Calculated properties

According to harmonic transition-state theory on r2SCAN+rVV10//rev-vdW-DF2, the reaction CNH* → NH* + C* on Al-terminated γ-TiAl(110) (remark: the same calculation in rev-vdW-DF2 missed its lab check on barriers; the slab's lower magnetic state isn't used) has a log10 of the forward rate constant in s⁻¹ (200 °C) of 6.3, a log10 of the forward rate constant in s⁻¹ (300 °C) of 7.5, a log10 of the forward rate constant in s⁻¹ (400 °C) of 8.3 and a log10 of the backward rate constant in s⁻¹ (300 °C, per site at unit coverages) of -2.8. According to HSE06 ΔSCF, a Hf atom (bonded to 7 O at 1.93 to 2.63 Å and 1 H at 1.96 Å; bonded to the added H; 1.3 Å into the monoclinic HfO2 from the interface) at interstitial H (charge -1; 1.2 Å into the monoclinic HfO2 from the interface) in a stack of monoclinic-phase (001) HfO2 on top of a-SiO2 (remark: atoms' shifts narrowly missed their lab check; one small model of the interface; the frozen core made Hf's shifts 21% too large in test molecules) has a core-level Hf 4f binding-energy shift (relative to the same atom without the defect) of -0.52 eV. According to rev-vdW-DF2, dissociation of adsorbed SiClCH3 into adsorbed SiCH3 and an adsorbed Cl atom on Ni-terminated δ-Ni2Si(100) (axes b < a < c) (remark: not checked against measurements) has a reaction energy (each species adsorbed separately) of -0.15 eV. According to r2SCAN-D4//ωB97X-D3(BJ), the dissociation of an isolated Mg(CF3)Cl molecule into Mg(CF3) and Cl⁻ upon capture of a free electron (remark: not checked against measurements) has a thermochemical threshold energy at 0 K of 1.10 eV. According to DD-r2SCAN, the Hf–vacancy complex (HfSi–VO) in α-quartz silicon dioxide (net spin 0 μB at charge +2 and 1 μB at charge +1, in a metastable form at charge +2) (remark: one charge is never the lowest (negative U); one vibration describes it poorly; such values missed their lab check) has a Huang Rhys factor (charge +2, from the geometry of charge +1) of 78, an effective phonon energy (charge +2, along the +2/+1 configuration coordinate) of 50 meV, a Huang Rhys factor (charge +1, from the geometry of charge +2) of 52, an effective phonon energy (charge +1, along the +2/+1 configuration coordinate) of 27 meV and an emission width at 0 K (electron capture at charge +2) of 0.49 eV. At the r2SCAN level, one Cl atom replacing one O atom in amorphous In-Ga-Zn oxide (In:Ga:Zn atomic ratio 1:1:2) (at an O site originally bonded to Ga at 1.90 Å, Zn at 2.08 Å, In at 2.09 Å, Zn at 2.25 Å, Fermi level at the conduction band minimum, against ½Cl2 and ½O2) (remark: a learned potential made the glass; not checked against measurements; one site in one model; in a larger cell the conduction band may take its electrons; includes a lasting rearrangement of the glass) shows a formation energy (charge -1) of 2.57 eV. At the rev-vdW-DF2 with HSE06 band edges level, Ta on Ga's site in CuAu-ordered GaAlAs2 (space group P-4m2) (an ordered alloy, with the pure elements as reservoirs) (remark: not checked against measurements) shows a formation energy with Fermi level in mid gap of 2.64 eV and a most stable charge with Fermi level in mid gap of 1 e. At the HSE06 level, the N–Sn complex (NO–SnGa) in monoclinic IGZO (InGaZnO4) (space group #10) (Ga and Zn ordered in rows, charge +1, spin 1/2, on the O site with 2 Ga and 2 Zn at a mean 2.03 Å, about C1 symmetry, nucleus: O with 1 Zn at 1.99 Å and 3 In at 2.16 to 2.17 Å, 2.89 Å from the atom with the most spin) shows a net p spin on the atom (in its PAW sphere) of 0.026 electrons.